First-principles data

Formula & Case & Functional & Remark & Barrier to permeation (highest point of the easiest path through the glass, relative to the free gas) [eV] & Barrier to diffusion (highest point of the easiest path through the glass, relative to the lowest site) [eV] \\
\hline
ordinary-density a-SiO$_2$ constructed with a bond-switching algorithm & one H2 molecule, at the bottleneck of one simulation cell, centered 2.37 Å from the nearest atom of the unperturbed glass, shortest guest–host contact H···O 2.23 Å & PBE0-D3(BJ) on r2SCAN+rVV10 geometries & the same calculation in r2SCAN+rVV10 missed its lab check on average over such films; the glass is a bond-switching model; what the saddle joins is unconfirmed & 0.12 & 0.27 \\